Computed values

r2SCAN+SOC run on Ca₄AlSn₃ [I4/mcm], (101) facet, t_film = 13.3 Å (remark: doubtful: it includes the strain energy of another functional's geometry) finished: surface energy = 0.83 J/m²
GAM run on ZrFeSb [P63mc], (10-10) surface, 11.2 Å film (remark: doubtful: it includes the strain energy of another functional's geometry) finished: surface energy = 1.23 J/m²